When LiYVO4 in Pmc21, #26 is calculated with the RPA on the spins' coupling (on r2SCAN+U's orbitals), the E_AFM − EFM (RPA) is -13 meV per magnetic atom.
When lanthanum nickel manganese oxide in P-62c, #190 is calculated with the RPA on the spins' coupling (on r2SCAN+U's orbitals), the E_AFM − EFM (RPA) is -44 meV per magnetic atom.
We ran the RPA on the spins' coupling (on r2SCAN+U's orbitals) on AlCr7O12 in R-3 and found that its E_AFM − EFM (RPA) is -54 meV per magnetic atom.
When MnV4O5 in C2/m, #12 is calculated with the RPA on the spins' coupling (on r2SCAN+U's orbitals), the E_AFM − EFM (RPA) is -290 meV per magnetic atom.
When Ba2VO4 in I4/mmm, #139 is calculated with the RPA on the spins' coupling (on r2SCAN+U's orbitals), the E_AFM − EFM (RPA) is -48 meV per magnetic atom and the superexchange interaction via one bridging anion in the random-phase approximation is -12.0 meV.
We ran the RPA on the spins' coupling (on r2SCAN+U's orbitals) on Cu3Cr2F17 in C2/m, #12 and found that its E_AFM − EFM (RPA) is -87 meV per magnetic atom and its EFM − E_AFM for the lowest antiparallel configuration (RPA) is 87 meV per magnetic atom.
We ran the RPA on the spins' coupling (on r2SCAN+U's orbitals) on CsRb3CaCr3Br6Cl6 in R-3, #148 and found that its E_AFM − EFM (RPA) is 26 meV per magnetic atom and its superexchange interaction via one bridging anion in the random-phase approximation is 19.3 meV.
When Ni2Fe2O3(SeO3)2 in P321, #150 is calculated with the RPA on the spins' coupling (on r2SCAN+U's orbitals), the E_AFM − EFM (RPA) is -132 meV per magnetic atom.
We ran the RPA on the spins' coupling (on r2SCAN+U's orbitals) on AgMn2AlTe4 in C2, #5 and found that its E_AFM − EFM (RPA) is -267 meV per magnetic atom.
We ran the RPA on the spins' coupling (on r2SCAN+U's orbitals) on FeMoCl6 in P-31m and found that its E_AFM − EFM (RPA) is -128 meV per magnetic atom.
We ran the RPA on the spins' coupling (on r2SCAN+U's orbitals) on LiCrTc2O6 in R3, #146 and found that its E_AFM − EFM (RPA) is -125 meV per magnetic atom.
We ran the RPA on the spins' coupling (on r2SCAN+U's orbitals) on NaYVO4 in P-421m, #113 and found that its E_AFM − EFM (RPA) is -45 meV per magnetic atom.
We ran the RPA on the spins' coupling (on r2SCAN+U's orbitals) on Mn2HfWO6 in P1 and found that its E_AFM − EFM (RPA) is -67 meV per magnetic atom.
We ran the RPA on the spins' coupling (on r2SCAN+U's orbitals) on VO in Pbcm and found that its E_AFM − EFM (RPA) is -482 meV per magnetic atom.
We ran the RPA on the spins' coupling (on r2SCAN+U's orbitals) on (H3O)Fe2O(AsF6)4F in Pm, #6 and found that its E_AFM − EFM (RPA) is -200 meV per magnetic atom.
We ran the RPA on the spins' coupling (on r2SCAN+U's orbitals) on Fe14(BF4)3F39 in R3, #146 and found that its E_AFM − EFM (RPA) is -88 meV per magnetic atom.
We ran the RPA on the spins' coupling (on r2SCAN+U's orbitals) on RbGdRuH6 in F-43m, #216 (remark: too small to rank the orders) and found that its E_AFM − EFM (RPA) is 1 meV per magnetic atom.
When Mg2VO3 in Ibam, #72 is calculated with the RPA on the spins' coupling (on r2SCAN+U's orbitals), the E_AFM − EFM (RPA) is -213 meV per magnetic atom.
When La5Cr5O14 in C2/c, #15 is calculated with the RPA on the spins' coupling (on r2SCAN+U's orbitals), the E_AFM − EFM (RPA) is -201 meV per magnetic atom.
When LuCr2Mo5O12 in R3 is calculated with the RPA on the spins' coupling (on r2SCAN+U's orbitals), the E_AFM − EFM (RPA) is -291 meV per magnetic atom.
When CsNiO2 in Fd-3m, #227 is calculated with the RPA on the spins' coupling (on r2SCAN+U's orbitals), the E_AFM − EFM (RPA) is -457 meV per magnetic atom and the superexchange interaction via one bridging anion in the random-phase approximation is -114.3 meV.
When weberite-type Ag2NiCrF7 in Imma, #74 is calculated with the RPA on the spins' coupling (on r2SCAN+U's orbitals) (remark: too small to rank the orders), the E_AFM − EFM (RPA) is -1 meV per magnetic atom.
When α-lithium pentaferrite is calculated with the RPA on the spins' coupling (on r2SCAN+U's orbitals), the E_AFM − EFM (RPA) is -262 meV per magnetic atom.
We ran the RPA on the spins' coupling (on r2SCAN+U's orbitals) on Ni2Fe10O15(SeO3)2 in R32, #155 and found that its E_AFM − EFM (RPA) is -217 meV per magnetic atom.
We ran the RPA on the spins' coupling (on r2SCAN+U's orbitals) on cobalt(III) fluoride in C2/c, #15 and found that its E_AFM − EFM (RPA) is -103 meV per magnetic atom and its superexchange interaction via one bridging anion in the random-phase approximation is -17.1 meV.